Calculated properties

cubic FePd7 (space group Fm-3m, #225), under biaxial strain of +1.5% in the (110) plane / LDA / energy relative to the unstrained structure: 6.617 meV/atom / average in-plane normal stress (+ tensile, − compressive): 5.053 GPa